Simulation summary

| formula | space group | system | functional | remark | result |
|---|---|---|---|---|---|
| cubic GeSb | Fm3̄m, cubic | - | HSE06 | - | density of states within about 0.2 eV of the Fermi level 0.446 states/eV per atom |
| tetragonal Pt₂YB₂C | I4/mmm, tetragonal | - | PBEsol | - | lowest optical phonon at the zone centre (negative if imaginary) 64.26 cm⁻¹; resistivity from phonons at 300 K (in the basal plane) 47.06 μΩ cm; resistivity from phonons at 300 K (along c) 42.45 μΩ cm; electron-phonon coupling constant λ 1.345; electrons' mean free path at 300 K 3.373 nm |
| tetragonal CuKCs₄O₂Se | P4/mmm, tetragonal | - | MS0 | doubtful: it includes the strain energy of another functional's geometry | formation energy -1.13 eV/atom |
| RbK2AgO2 | I4/mmm | - | LDA | doubtful: it includes the strain energy of another functional's geometry | formation energy -1.11 eV/atom |
| trigonal ordered Mg₀.₃₇₅Hg₀.₁₂₅Zn₀.₅Te | P3m1, trigonal | - | PET-MAD-S 1.6 (machine-learned potential) | - | elastic constant C44 11.12 GPa; Poisson's ratio (Hill average) 0.332; longitudinal speed of sound in a polycrystal 3.425 km/s; transverse speed of sound in a polycrystal 1.718 km/s; elastic Debye temperature 182.1 K |
| orthorhombic Cu₃Co₆NbTa₂ | Immm, orthorhombic | - | r²SCAN | - | bulk modulus 237 GPa |
| tetragonal NiCo₂FeN | P4/mmm, tetragonal | - | HSE06 | - | calculated band gap 0.00 eV |
| monoclinic CdPbBr₂I₂ | C2/m, monoclinic | under +3.38% shear between [010] and [001] | rVV10 | - | lowest optical phonon at the zone centre (negative if imaginary) 29.26 cm⁻¹ |
| tetragonal Co₂Rh₃ | I4/mmm, tetragonal | - | PBEsol+DMFT | - | calculated band gap 0.00 eV |
| orthorhombic Bi₂OSe₂ | Cmc2₁, orthorhombic | - | PET-OMat-S (machine-learned potential) | - | volume 25.6 Å³/atom |
| OsAlO4 | P21/c | - | CHGNet 0.3.0 (machine-learned potential) | without LO-TO splitting | highest zone-center phonon frequency 617 cm-1 |
| rhombohedral ordered HgSe₀.₇₅Te₀.₂₅ | R3m, rhombohedral | - | Stillinger-Weber (force field) | - | elastic constant C44 15.68 GPa; Poisson's ratio (Hill average) 0.344; longitudinal speed of sound in a polycrystal 2.929 km/s; transverse speed of sound in a polycrystal 1.430 km/s; elastic Debye temperature 154.9 K |